Computed values

Formula & Space group & Case & Theory & Remark & Substitution energy [eV] \\
\hline
M'-type YTaO4 & - & iridium substitutional on tantalum, 1 in every 4 substituted & DFT (LDA) & doubtful: it includes the strain energy of another functional's geometry & 9.41 \\
SnSb3 & Pmm2 & arsenic substitutional on antimony (next to 2 Sb and 4 Sn), 1 in every 24 substituted & DFT-PBEsol & doubtful & 0.08 \\